When an O atom (bonded to 3 In and 1 Ga; 2.76 Å from the defect) at an O vacancy (charge +2; the missing O was bonded to 2 In and 1 Ga; nearest metals In at 2.0 Å, In at 2.3 Å, Ga at 2.5 Å, In at 3.1 Å and In at 3.4 Å) in amorphous InGaZnO_x (In/Ga/Zn molar ratio 2/1/1) is calculated with r²SCAN (remark: not checked against measurements; a learned potential made the glass; includes a lasting rearrangement of the glass; without the cell's charged background, about 0.2 eV higher per unit of positive charge; with the core hole its sign may differ), the initial-state O 1s binding energy relative to the average for oxygen in the defect-free film is 1.26 eV and the O 1s BE shift (initial state only, same atom, defective minus pristine) is 0.17 eV. When an O atom (bonded to 3 In and 1 Zn; 3.19 Å from the defect) at an O vacancy (charge 0; the missing O was bonded to 2 In and 1 Zn; nearest metals In at 1.7 Å, In at 1.9 Å, Zn at 2.0 Å, Zn at 2.9 Å and Ga at 3.6 Å) in amorphous InGaZnO_x (In/Ga/Zn molar ratio 2/1/2) is calculated with r²SCAN (remark: not checked against measurements; a learned potential made the glass; with the core hole its sign may differ), the initial-state O 1s binding energy relative to the average for oxygen in the defect-free film is -0.13 eV and the O 1s BE shift (initial state only, same atom, defective minus pristine) is -0.04 eV.